Simulation summary

With DFT-LDA, we obtain for Rb₂KNa₃F₆ (C2) (remark: doubtful: it includes the strain energy of another functional's geometry) a mixing enthalpy with respect to Immm RbNa₂F₃ and Immm RbK₂F₃ of 14.05 meV per atom.